Simulation summary

bare Cu(110), ordered monolayer of the phosphonic acid C4H11O3P (R-PO(OH)2 → RPO3H* + ½ H2, R = butyl), 3.19 molecules per nm², 2 per cell by rev-vdW-DF2 (remark: not checked against measurements; a thicker slab binds a little more weakly) → average reaction energy per adsorbate (uncoated surface and gas as reference, negative = favourable) -2.12 eV, area-normalized reaction energy with respect to the uncoated substrate and the vapor (negative values favorable) -6.8 eV/nm²